crystal, case, functional, remark, result
shorted capacitor of monoclinic (P21/c) Hf0.5Zr0.5O2 (001) between N-ended TiN(111) electrodes, "8 cation planes thick, ordered alloy, clamped to the polar phase's lattice, twofold axis a along the polar phase's long axis, rock-salt TiN strained to fit the film, abrupt single-domain model", RPBE on r2SCAN+rVV10 geometries, the same calculation in HSE06 missed its lab check; an electrode reconstructed, two-interface average electron barrier Φe 1.71 eV; hole barrier height averaged over both interfaces 2.20 eV
Rh(111)/Pca2_1-Hf0.5Zr0.5O2(111)/Rh(111) junction in short circuit, "6 cation planes thick, ordered alloy, fcc Rh strained to fit the film, abrupt single-domain model, polarization counted from cubic fluorite, with 1 O added for each outermost cation at its top interface, polarized away from the top interface", LDA on r2SCAN+rVV10 geometries, the same calculation in HSE06 missed its lab check, electron barrier Φe at the interface with negative bound polarization charge 2.37 eV; n-type SBH (polarization into the interface) 1.84 eV; hole SBH at the interface on the tail side of the polarization vector 1.53 eV; hole barrier height for polarization directed toward the interface 2.06 eV